Simulation summary

When a Ga atom (bonded to 5 O; to 4 O without the defect; 2.40 Å from the defect) at interstitial H (charge -1; as a hydroxyl; nearest metals Ga at 2.4 Å, Zn at 2.8 Å, In at 2.9 Å, Ga at 3.0 Å and Ga at 3.2 Å) in InGaZnO4 in a low-density amorphous state at 5.24 g/cm³ is calculated with r²SCAN (remark: not checked against measurements; a learned potential made the glass; it may ionize in a larger cell; metals trap two of the electrons, and in HSE06 such forms are almost never as stable as charge +1; includes a lasting rearrangement of the glass; without the cell's charged background, about 0.2 eV higher per unit of positive charge; with the core hole its sign may differ), the Ga 1s XPS binding energy shift (initial-state approximation) referenced to the mean of all Ga sites in the defect-free film is -0.11 eV and the change in the atom's initial-state Ga 1s binding energy on introducing the defect is 0.03 eV.